Calculations on the (2-1-11) surface of SrBi2O6 (P-31m) with DFT-r2SCAN yield a γ_surf of 0.81 J/m^2.
With DFT-r2SCAN, we obtain for a (100)-oriented K₂HgGeTe₄ surface (I4̄2m, no. 121) a VBM depth below vacuum of 5.40 eV.
With DFT-r2SCAN, we obtain for Li₃Be₂GeBi (P4̄m2, no. 115) (no spin) a D_calc of 4.90 g/cm³, a cohesive energy Ec of 2.75 eV/atom and a total density of states (TDOS) at EF of 0.038 per eV per atom.
Calculations on Ba₃Sr₃Sb₂N₂ (R3̄m, no. 166) with DFT-r2SCAN yield a cell volume per atom of 30.8 Å³/atom.
Calculations on a (010)-oriented RbPtSn₂ surface (Cmcm, no. 63) with r2SCAN+rVV10 yield a work function φ of 1.98 eV.
Calculations on a (210)-oriented lanthanum monogermanide surface (Pnma, no. 62) with DFT-r2SCAN yield a γ_surf of 0.81 J/m^2.
Calculations on MnZn₅ (Cmmm, no. 65) with DFT-r2SCAN yield a largest site-resolved magnetic moment of 3.57 μB, a Js of 0.00 T, an abs(P(EF)) of 0.00 % and an energy of the lowest non-ferromagnetic order relative to the ferromagnetic state of -17 meV per magnetic atom.
Calculations on BaPbSi₂O₆ (Cmcm, no. 63) (atoms: as cut) with G₀W₀@r2SCAN yield a calculated Eg (G0W0) of 6.35 eV.
Calculations on SmBi₃O₆ (Pa3̄, no. 205) with the study of doping limits (r2SCAN, against HSE06's band edges) yield an n-type doping limit below the conduction band minimum of 1.99 eV.
With DFT-HSE06, we obtain for Bi3Ta12WO36 (P1) a calculated energy band gap of 2.09 eV.
Calculations on SrMg₇Hg₈Zn₁₆Se₃₂ (P4̄2m, no. 111) with HSEsol yield a calculated energy band gap of 1.86 eV.
With DFT-r2SCAN, we obtain for Mgᵢ in Fe₃AlSi₂ (P4/mmm, no. 123) (remark: with one Fe atom pushed out of its site) a single-Mg insertion potential of -2.59 V and a lattice volume expansion due to a single magnesium interstitial of 37.6 Å^3.